Simulation summary

When hexagonal Pt2Si3 (P6_3/mmc) (under uniaxial strain of +1% in the [11-20] direction) is calculated with PBEsol, the theoretical energy band gap is 0.00 eV.